Simulation summary

With r2SCAN meta-GGA, we obtain for a Zn atom (bonded to 5 O; 3.94 Å from the defect) at an O vacancy holding two H (charge +2; as one H on metal and a hydroxyl; the missing O was bonded to 2 Ga and 1 Zn; nearest metals Ga at 1.8 Å, Zn at 1.9 Å, Ga at 2.4 Å, In at 2.8 Å and Zn at 3.6 Å) in melt-quenched amorphous InGaZnO4 (quench rate 270 K/ps) (remark: such values missed their lab check; a learned potential made the glass; includes a lasting rearrangement of the glass) a ⁶⁷Zn quadrupolar coupling constant C_Q of -19.9 MHz and an asymmetry parameter of the nuclear quadrupole interaction of 0.42.